With r2SCAN+rVV10, we obtain for CF2/hydroxylated m-ZrO2(-111), bridging OH density 4.5 nm⁻² (molecular adsorption, coverage 0.75 nm⁻²) (remark: at best metastable, as a reacted form is lower in r2SCAN+rVV10) a shortest bond from adsorbate C to surface Zr of 2.38 angstrom, a shortest bond from adsorbate F to surface Zr of 2.36 angstrom, a shortest bond from adsorbate C to surface O of 1.36 angstrom, a d_min(H···F) for O-H···F hydrogen bonds donated by the surface of 2.04 angstrom and a maximum change in C–F bond length upon adsorption of 0.206 angstrom.